Simulation summary

According to r²SCAN, ZrAu6Zn (space group C2/m) has a Zr 4d projected DOS at the Fermi level (states/eV per Zr atom) of 0.94, an Au 5d projected DOS at the Fermi level (states/eV per Au atom) of 0.083 and a Zn 3d projected DOS at the Fermi level (states/eV per Zn atom) of 0.004.